Within PET-OMat-S (machine-learned potential), Co2MgLi9O3 (P-3m1, No. 164) (remark: doubtful) is found to have an energy of mixing from Li3MgO and Li3CoO in the Pm-3m structure of 2.380 meV/atom.